Calculations on Y migration by the vacancy mechanism in Pd2Si [P-62m] (on Pd's site, paired with a vacancy of Pd) with PBEsol on r2SCAN geometries (remark: the same calculation in r2SCAN missed its lab check) yield an extrinsic diffusion activation energy (fixed vacancy concentration) of 1.20 eV. With HISS, we obtain for a Si•(O₂Si) dangling bond near the Si(111)/SiO₂ boundary (1.4 Å into the amorphous SiO2 from interface 1, total charge 0, reaction: Si• + NH3 → Si-NH2 + H) (remark: one path at one site in one model; the bonds that change differ from those named; the released atom ends up bonded, not free; only one step of a longer route, starting from an intermediate; not checked against measurements) an apparent activation energy relative to the separated neutral dangling bond and gas-phase NH₃ of -0.25 eV. With DD-PBE0 on HSE06 geometries, we obtain for Ca on Hf's site next to interstitial Cu in monoclinic HfO2 [P21/c] (charge +2, spin 1/2, about C1 symmetry) a sum of Ca atomic spin populations of 0.01 electrons, a sum of Cu atomic spin populations of 0.00 electrons, a sum of Hf atomic spin populations of -0.03 electrons and a sum of O atomic spin populations of 1.03 electrons. Calculations on a Ga atom (neighbours O at 1.80, 1.81, 1.91 and 2.08 Å; nearest metal Ga at 3.08 Å; 2.22 Å from the defect) at an O vacancy (charge +2; the missing O was bonded to 1 In, 1 Ga and 1 Zn; nearest metals Ga at 2.2 Å, In at 2.5 Å, Zn at 2.6 Å, In at 3.1 Å and Ga at 3.5 Å) in non-crystalline In–Ga–Zn oxide with [In]:[Ga]:[Zn] = 3:2:1 with HSE06 ΔSCF on r2SCAN geometries (remark: not checked against measurements; a learned potential made the glass; without the cell's charged background, about 0.2 eV higher per unit of positive charge) yield a Ga 2p core-level shift (CLS) from the mean Ga binding energy in the pristine film of 0.94 eV. With PBEsol on r2SCAN geometries, we obtain for an In atom occupying an Mo site in amorphous MoN (site-averaged) (remark: not checked against measurements; a learned potential made the glass; other atoms move most in some hops; some hops end in hardly any well; sites were chosen for an easy hop of the host's atom) a jump barrier into an adjacent molybdenum vacancy of 0.56 eV. With PBEsol, we obtain for the band of the torsion of OH bonded to Si (mixed with the bend of MoH bonded to two N and O; the highest in wavenumber of 3 such; one mode per cell) at the reacting site after the step O-Mo(NMe2)3* → O-MoH(NMe2)2* + MeN=CH2 (earlier: Mo(NMe2)4 binds at O-H and loses NMe2 as HNMe2) on α-cristobalite SiO₂(101) with a single-silanol density of 4.9 nm⁻² (lateral cell size 1.6 nm²) (remark: not checked against measurements; the product may have lower forms) an infrared band strength per cell for out-of-plane polarisation of 10 km/mol. Calculations on the reaction Zr* + 4 F* + 4 Al(CH3)3(g) → Zr vacancy + Zr(CH3)4(g) + 4 AlF(CH3)2(g) at a top Zr atom (originally bonded to 6 F) on ZrF₄ (amorphous) (lateral cell area of 1.39 nm²) with ωB97M-V//r2SCAN+rVV10 (remark: r2SCAN+rVV10 missed its lab check on which materials etch; one site of one small amorphous model) yield an overall reaction energy per atom removed of 4.35 eV. Calculations on cleavage on the (101) plane of VAl3 [I4/mmm] (D022 structure, cut between atomic planes 0.85 Å apart, with Al outermost on both sides) with PBEsol on rescaled r2SCAN geometries (remark: not checked against measurements; may be of another magnetic state) yield a relaxed W_sep (1×1 cell, total for the two surfaces) of 4.48 J/m^2, an unrelaxed work of separation (both surfaces combined) of 4.54 J/m^2 and a maximum traction under rigid separation (estimated at the r2SCAN peak-traction opening) of 25.6 GPa. With LAK on r2SCAN geometries, we obtain for an O atom (of a hydroxyl; neighbours Ga at 1.96 Å (which has 5 O), In at 2.18 Å (6 O), In at 2.60 Å (4 O); H at 0.979 Å; 0.98 Å from the defect) at interstitial H (charge -1; as a hydroxyl; nearest metals Ga at 2.5 Å, In at 2.7 Å, Ga at 3.1 Å, In at 3.2 Å and Ga at 3.2 Å) in In-Ga-O in the amorphous phase (In:Ga at. ratio 1:2) (remark: such values missed their lab check; a learned potential made the glass; the structure isn't a minimum in HSE06; metals trap two of the electrons, and in HSE06 such forms are almost never as stable as charge +1; includes a lasting rearrangement of the glass) a ¹⁷O quadrupolar coupling constant C_Q of -6.29 MHz and an EFG asymmetry parameter η of 0.77. Calculations on N at the O position in hexagonal lanthanum oxide (spin magnetic moments of 1 and 0 μB in charge states +6 and +5, respectively, metastable in charge state +5) with r²SCAN (remark: it has rearranged away from the named sites; one charge is never the lowest (negative U); an unsure charge correction; one charge would lose its carrier to a band; such energies were too low in their lab check) yield a vertical photoluminescence energy for electron capture at charge +6 of 2.88 eV. Calculations on a Cl interstitial defect in RuTi [Pm3̄m] (at 1 bar Cl₂, assuming no compound formation) with r2SCAN+rVV10 on rescaled r2SCAN geometries (remark: not checked against measurements) yield a base-10 logarithm of the solid solubility of chlorine at 100 °C in atoms per matrix atom of -73.0, a base-10 logarithm of the solid solubility of chlorine at 400 °C in atoms per matrix atom of -42.6 and a base-10 logarithm of the solid solubility of chlorine at 800 °C in atoms per matrix atom of -28.5. Calculations on a freestanding 1.34 nm thick membrane with (0001) surface orientation, made of rhenium [P6₃/mmc] (conduction along [11̄00] at 300 K, 6 atomic planes thick) with RPBE on rescaled r2SCAN geometries (remark: not checked against measurements) yield a ballistic conductance divided by width (Gb/W) of 20.3 G₀/nm, a Sharvin conductance per unit cross section GSh/A of 1.16 ×10¹⁵ S/m², a Sharvin conductance per unit area relative to the bulk value of 1.06 and a conductivity relative to bulk at the same constant relaxation time of 1.13. Calculations on an extra Ni atom in borophosphosilicate glass at a 3:2:14 ratio of B to P to Si (total charge -1, EF halfway between the band edges, sample mean over cells with the metal at each cell's lowest-energy site) with DD-PBE0 on r2SCAN geometries (remark: not checked against measurements; the glass is a bond-switching model) yield an E_sol vs. isolated Ni atom of 1.02 eV. With RPBE ΔSCF on r2SCAN+rVV10 geometries, we obtain for an F atom (in C5HF6O2; bonded to C; one of 6 alike) of reacted hexafluoroacetylacetone (enol) (split into C5HF6O2 (on Ta) and H (on Ta)) on bare θ-TaN(0001), ending in Ta (areal coverage of 1.12 per square nanometer) (remark: not checked against measurements; the surface is metastable, as it has a lower form; other products may be lower) a core-level F 1s binding-energy shift (relative to F bonded to C in gaseous Hhfac, a mean over 6 such atoms, after adding the adsorbate-free surface's work function) of -2.23 eV. With HSE06-D3(BJ)//r2SCAN+rVV10, we obtain for the reaction O-ZnCl* + H2O → O-Zn(OH)* + HCl (co-reactant's ligand exchange; following O-H* + ZnCl2 → O-ZnCl* + HCl; the grafted Zn is bonded to one O and one OH of the surface) on amorphous InGaZnO₄ with a surface OH density of 6.9 nm⁻² (periodic cell with a 1.16 nm² cross section) (remark: r2SCAN+rVV10 missed its lab check on barriers; a lower path may exist; no saddle was found; one patch of a glass that a learned potential made) an intrinsic activation energy (adsorbed state to transition state) of 2.58 eV. Calculations on [Co(C₂H₃O₂)₃(H₂O)₃]- (solvent: water) (octahedral, quartet, ligand bound by 3 carboxyl O; ligand, in any protonation state: acetate) with ωB97M-V/SMD//B3LYP-D4 with no outer waters yield a Co–O(carboxy) WBI of 0.18 and a Wiberg bond order between Co and coordinated water of 0.15. With r²SCAN, we obtain for Si at the Zn position next to Li at the Zn position in B4 zinc oxide (charge +1, Cs symmetry, local vibrational mode: the highest of 8 found about its light atoms, mainly a stretch of O-Si) (remark: its lab check passed, but had no case like this; further local modes may be missing) a change in harmonic wavenumber when the defect's silicon-28 atom is replaced by silicon-30 of -12.5 1/cm and a ¹⁶O → ¹⁸O isotope shift of the harmonic frequency for an O atom 1.64 Å from the defect Si atom of -22.0 1/cm. With HSE06, we obtain for Cd on Ga's site next to interstitial F in wurtzite GaN [P63mc] (charge -1, spin 1/2, about C1 symmetry, nucleus: Ga with 4 N at 1.88 to 1.95 Å, 1.88 Å from the atom with the most spin) a ⁶⁹Ga nuclear quadrupole coupling eQV_zz/h of 16.8 MHz, an EFG asymmetry parameter η of 0.44, a Voronoi spin population of the atom of -0.001 electrons, a s-orbital spin population in the atom's PAW sphere of -0.006 electrons, a l = 1 component of the spin population in the atom's PAW sphere of -0.004 electrons and a d-orbital spin population in the atom's PAW sphere of 0.013 electrons. With rev-vdW-DF2//r2SCAN+rVV10, we obtain for the reaction GeH3SiH3(g) + H* → SiH3* + GeH4(g) (exchange with a surface group; the molecule's Si atom gives one of its own H atoms to the leaving group, and takes the surface's) at a surface Ge atom next to Si on H/Si(001)-(2×1) surface (periodic cell with a 2.36 nm² cross section) (remark: not checked against measurements) an intrinsic activation energy (adsorbed state to transition state) of 1.83 eV, a barrier height measured from the separated reactants of 1.45 eV, a reverse energy barrier from the product state before desorption of 1.90 eV and an overall barrier for reaction and desorption, taken as the largest uphill energy difference from any earlier to any later state of 1.83 eV. Calculations on silicon dangling bond backed by one germanium, one oxygen and one silicon atom near the interface of HfO₂/SiO₂ on Si₀.₇₅Ge₀.₂₅(001) strained to the silicon lattice (0.6 Å into the Si0.75Ge0.25 from interface 1, the upper (001) face of Si0.75Ge0.25 against SiO2, total charge 0, reaction: Si-H + H2S → Si-SH + H2) with r²SCAN (remark: one path at one site in one model; an end point may not be fully relaxed; the reactants have a lower arrangement; the products have a lower arrangement; not checked against measurements) yield an energy difference between final and initial states, E_f − Ei of 1.27 eV. Calculations on the gas-phase ligand-exchange reaction ZnH(C₂H₅) + SiH₄ → ZnH₂ + SiH₃CH₂CH₃ with transition-state theory with Eckart tunneling on CCSD(T)//ωB97X-D3(BJ) (remark: not checked against measurements; its basis overbinds saddles with such heavy atoms, so the barrier is probably too low) yield a log10(k∞/cm³ molecule⁻¹ s⁻¹) at 100 °C of -31.1, a log10(k∞/cm³ molecule⁻¹ s⁻¹) at 200 °C of -27.3, a log10(k∞/cm³ molecule⁻¹ s⁻¹) at 300 °C of -24.8 and a log10(k∞/cm³ molecule⁻¹ s⁻¹) at 400 °C of -23.0. Calculations on Fe on Si's site in 4H-SiC [P63mc] (4H polytype, hexagonal (h) Si site, neutral) with PBEsol (partly with r2SCAN force constants) + T-matrix (remark: not checked against measurements; from a small supercell, whose images affect the defect strongly) yield a lowest-lying phonon scattering resonance frequency, phase-shift derived, sharp or broad of 6.9 THz. Calculations on an O vacancy with added H near the interface of orthorhombic Hf0.5Zr0.5O2(100) on amorphous SiO2 (1.8 Å into the orthorhombic Hf0.5Zr0.5O2 from interface 1) with r²SCAN (remark: one site in one model; the defect moves or rebonds away from this site; the passivant doesn't stay bonded at the defect; includes a wider rearrangement of the stack; its depth differs with its charge; not checked against measurements) yield a detachment energy of hydrogen as a free atom, with the charge state staying at +2 of 0.33 eV. Calculations on the reaction Ni* + 2 Cl* + HBr(g) → NiClBr(g) + HCl(g) at the added Ni atom (originally bonded to 4 Cl) on NiCl₂(101̄4) with one added NiCl₂ unit (lateral cell area of 1.44 nm²) with ωB97M-V//r2SCAN+rVV10 (remark: r2SCAN+rVV10 missed its lab check on which materials etch) yield an overall reaction energy per atom removed of 1.34 eV.